Calculated properties

r2SCAN+rVV10 run on Tm3S4 [Cmmm, no. 65] finished: ΔEf = -2.40 eV per atom
r2SCAN+rVV10 run on Hg2SnSe4 [I-4] finished: ΔEf = -0.32 eV per atom
r2SCAN run on MgGa2SnN4 (010) [Pmn2_1, no. 31] finished: surface energy γ = 1.73 J/m²
r2SCANh, of the electrons alone, at long wavelengths run on CdAl4P4Se [R3m, no. 160] finished: Δn = 0.062, refr. index = 2.636